With DFT-HSE06, we obtain for the XPS Te 3d5/2 signal of skippenite (Bi2TeSe2) a BE relative to the VBM of 568.64 eV.
With DFT-r2SCAN, we obtain for the XPS In 3d signal of InAl2Sb3 [Cc] (reference: indium, in space group 139) a BE relative to the VBM of 444.01 eV, a XPS binding energy shift of 0.11 eV, an initial-state shift of -0.34 eV and a screening correction to the initial-state core-level shift of 0.44 eV.
With DFT-HSE06, we obtain for the XPS W 4f7/2 signal of rhombohedral WS2 a BE relative to the VBM of 31.93 eV.
With DFT-HSE06, we obtain for the XPS Sb 3d5/2 signal of Mg3Ge6Sb8 [P4_332] a BE relative to the VBM of 524.54 eV.
With DFT-r2SCAN, we obtain for the XPS Sr 3d signal of Sr3Ga4O9 [P-1] (reference: strontium, in space group 225) a BE relative to the VBM of 131.19 eV, a XPS binding energy shift of -3.01 eV, an initial-state shift of -5.01 eV and a screening correction to the initial-state core-level shift of 2.00 eV.
Calculations on the B 1s core level of MgB2C2 [Cmce] (reference: ZrB2, in space group 191) with DFT-r2SCAN yield a BE relative to the VBM of 187.04 eV, a XPS binding energy shift of -0.86 eV, an initial-state shift of -1.79 eV and a screening correction to the initial-state core-level shift of 0.92 eV.
Calculations on the O 1s core level of VP2O7 [P21] (reference: IrO2, in space group 136) with DFT-r2SCAN yield a BE relative to the VBM of 530.46 eV, a XPS binding energy shift of 0.46 eV, an initial-state shift of -1.74 eV and a screening correction to the initial-state core-level shift of 2.20 eV.
With DFT-r2SCAN, we obtain for the Ba 3d core level of Ba2WO5 [Pnma] (reference: barium, in space group 229) a BE relative to the VBM of 778.12 eV, a XPS binding energy shift of -2.38 eV, an initial-state shift of -4.26 eV and a screening correction to the initial-state core-level shift of 1.88 eV.
With DFT-r2SCAN, we obtain for the XPS Se 3d signal of ordered GeTe0.25Se0.75 [R3m] (reference: 2H-NbSe2, in space group 194) a BE relative to the VBM of 54.24 eV, a XPS binding energy shift of 1.14 eV, an initial-state shift of 1.12 eV and a screening correction to the initial-state core-level shift of 0.02 eV.
With DFT-r2SCAN, we obtain for the XPS Ge 3d signal of chalcopyrite ZnGeAs2 (reference: germanium, in space group 227) a BE relative to the VBM of 29.82 eV, a XPS binding energy shift of 0.46 eV, an initial-state shift of 0.42 eV and a screening correction to the initial-state core-level shift of 0.05 eV.
Calculations on the XPS Ca 2p signal of scheelite-type CaWO4 (reference: calcium, in space group 225) with DFT-r2SCAN yield a BE relative to the VBM of 344.12 eV, a XPS binding energy shift of -2.08 eV, an initial-state shift of -4.94 eV and a screening correction to the initial-state core-level shift of 2.86 eV.
Calculations on the XPS O 1s signal of Sc3AlO6 [R-3] with DFT-HSE06 yield a BE relative to the VBM of 526.27 eV.